DFT results

r2SCAN+U+rVV10 gives Rb3Tl3CrBr8 (C2/m) a nearest neighbours (Cr–Br) of 2.60 Å, a nearest neighbours (Tl–Br) of 3.28 Å and a nearest neighbours (Rb–Br) of 3.34 Å.
r2SCAN predicts that HfZrPdZn (P4mm) has a field gradient Vzz (Hf) of 0.38 ×10²¹ V/m², a field gradient's asymmetry (Hf) of 0.59, a quadrupole coupling size (Hf) of 30.8 MHz, a highest NQR line (Hf) of 6.36 MHz, a field gradient Vzz (Zr) of -2.08 ×10²¹ V/m² and a field gradient's asymmetry (Zr) of 0.21.
r2SCAN gives Rb4CePa3O12 (Im-3m) a field gradient Vzz (Rb) of -0.06 ×10²¹ V/m², a field gradient's asymmetry (Rb) of 0.00, a quadrupole coupling size (Rb) of 0.206 MHz, a highest NQR line (Rb) of 0.103 MHz and a field gradient Vzz (Ce) of 0.00 ×10²¹ V/m².
r2SCAN gives the potassium actinium oxide KAcO2 (R-3m) an electron mass (in the ab plane) of 0.39 m_e and an electron mass (along c) of 0.43 m_e.
r2SCAN predicts that Nd3WO6(BO3) (P6_3) has a formation energy of -3.27 eV per atom.
r2SCAN predicts that La3BN3 (P4/mmm) has a nearest neighbours (B–N) of 1.40 Å and a nearest neighbours (La–N) of 2.42 Å.
r2SCAN predicts that the calcium zinc oxide CaZn3O4 (Cm) has an elastic constant (C44) of 22.7 GPa, an elastic constant (C55) of 16.4 GPa, an elastic constant (C66) of 29.1 GPa, an elastic constant (C15) of 3.3 GPa, an elastic constant (C25) of 0.1 GPa and an elastic constant (C35) of 1.8 GPa.
r2SCAN gives the barium strontium gold germanide BaSrAuGe3 (Fmmm) a wavelength (dip in reflectance) of 420 nm and a reflectance (dip in reflectance) of 39 %.
r2SCAN shifted to the HSE06 gap gives Cu2MgSiSe3S (Cm) a refractive index at long wavelengths of 2.53, an electronic permittivity of 6.41, a refractive index at 589 nm of 2.74, a birefringence at long wavelengths of 0.102, a birefringence at 589 nm of 0.130 and an onset of direct absorption at 1 per μm of 2.30 eV.
r2SCAN predicts that half-Heusler YPdSb (F-43m) has a r2SCAN gap without the coupling of 0.29 eV.
r2SCAN predicts that the chromium manganese phosphide CrMnP (Pnma) has a formation energy of -0.49 eV per atom.
r2SCAN predicts that Hf3Co2 (Immm) has an absorption of a small sphere in water (400 to 700 nm) of 13 μm²/μm³ and an absorption of a small sphere in water (700 to 1350 nm) of 4.4 μm²/μm³.
r2SCAN predicts that the lithium platinum chloride Li2PtCl6 (Pnnm) has an electrons per atom (filled shells, Pt 5d) of 8.0, a band centre from the valence band top (filled shells, Pt 5d) of -3.38 eV, an electrons per atom (filled shells, Cl 3p) of 5.4 and a band centre from the valence band top (filled shells, Cl 3p) of -1.89 eV.
r2SCAN gives Mg4TiN4 (P-1) a hole mass (at 45° from a) of 1.7 m_e, a hole mass (at 44° from the normal to the bc plane) of 5.9 m_e and a hole mass (at 18° from b) of 11 m_e.
r2SCAN gives Na3Al(SO4)3 (R-3) an energy above hull of 0.0 meV/atom, a cohesive energy of 4.62 eV/atom and a density of 2.81 g/cm³.
r2SCAN gives the La-Ru-Al compound La2Ru2Al (Cmce) an electrons per atom (filled shells, Al 3p) of 1.9 and a band centre from the Fermi level (filled shells, Al 3p) of -2.52 eV.